Calculated properties

V_N–2H complex near the interface of Si3N4 on the polar Al0.25Ga0.75N faces, 1.2 Å into the amorphous Si3N4 from interface 1, the metal face, (0001), of Al0.25Ga0.75N against Si3N4; r²SCAN (remark: one site in one model; this method missed its lab check); length of the Si-H bond, charge +1 1.506 angstrom; harmonic Si-H stretching-mode wavenumber (q = +1) 2024 cm⁻¹; anharmonic Si-H stretch LVM frequency, charge state +1 1954 cm⁻¹; harmonic Si-D stretch wavenumber at charge state +1 1456 cm⁻¹; anharmonic Si–D stretching-mode wavenumber (q = +1) 1419 cm⁻¹